Cd3HgZn2S6 in P3m1 by PET-OMat-S (machine-learned potential) (remark: without LO-TO splitting) => top zone-centre optical mode 309 1/cm
orthorhombic AlIn$_{3}$Sb$_{3}$As in Pmm2 by DFT (r2SCAN) (remark: without LO-TO splitting) => top zone-centre optical mode 313 1/cm
cubic AuCaSrP in F$\bar{4}$3m by PET-OMAD-S (machine-learned potential) (remark: without LO-TO splitting) => top zone-centre optical mode 169 1/cm
V2Ru5Ir in Amm2 by PET-MAD-S 1.6 (machine-learned potential) (remark: without LO-TO splitting) => top zone-centre optical mode 254 1/cm
SrCaZnAs2 in Cmc21, +0.8% biaxial strain in the (100) plane by DFT (PBEsol) (remark: without LO-TO splitting) => top zone-centre optical mode 252 1/cm
trigonal SnSi$_{6}$C in P3m1, external pressure of 10 GPa by PET-MAD-S 1.6 (machine-learned potential) (remark: without LO-TO splitting) => top zone-centre optical mode 673 1/cm
tetragonal PbZnAg$_{2}$Te$_{4}$ in I$\bar{4}$2m, external pressure of 3 GPa by DFT (r2SCAN) (remark: without LO-TO splitting) => top zone-centre optical mode 200 1/cm
15R-SiC in R3m, external pressure of 5 GPa by DFT (r2SCAN) (remark: without LO-TO splitting) => top zone-centre optical mode 967 1/cm [measured: SiC (15R, R3m) at ambient pressure: highest zone-centre phonon = 965 cm⁻¹ (Raman)]